DFT results

* BaIrPtO6 (P312, No. 149), +0.5% biaxial strain in the (0001) plane: MACE-MPA-0 (machine-learned potential) energy relative to the unstrained structure 0.438 meV atom⁻¹, direction-averaged in-plane stress σ_ip (positive for tension) 0.879 GPa
* NiVO4 (P2/c, No. 13): HSE06 highest spin magnetic moment among all atomic sites 0.957 μB